First-principles data

cubic Ge$_7$C (space group P-43m) was studied in GFN1-xTB (tight binding), where its Vickers hardness (empirical estimate) equals 5.513 GPa, its longitudinal speed of sound in a polycrystal equals 5.107 km/s, its transverse speed of sound in a polycrystal equals 2.681 km/s and its elastic Debye temperature equals 322.2 K. Within DFT (PBEsol), Al4As3P (space group P-43m) is found to have a Vickers hardness (empirical estimate) of 6.187 GPa, a longitudinal speed of sound in a polycrystal of 6.205 km/s, a transverse speed of sound in a polycrystal of 3.477 km/s and an elastic Debye temperature of 409.5 K.